{"formula": "underdense amorphous InGaZnO₄ of density 5.24 g/cm³", "case": "O atom (bonded to 1 In, 1 Ga and 2 Zn at 1.84 to 2.57 Å), quenched structure 1, no defects", "xc": "r2SCAN with semicore states", "remark": "such values missed their lab check; a learned potential made the glass", "C_Q(¹⁷O) [MHz]": 2.40}
{"formula": "bond-breaking step NH₃* → NH₂* + H* on fluorine-precovered iridium (111), 7.8 F nm⁻²", "case": "1.03 nm² surface supercell", "xc": "rev-vdW-DF2", "remark": "this method missed its lab check on clean surfaces' barriers", "E_a from the adsorbed reactant [eV]": 2.12, "E_TS − E(separately adsorbed products) [eV]": 0.92, "transition-state destabilisation relative to the clean surface, both energies referenced to the gas (positive = less stable) [eV]": -0.62}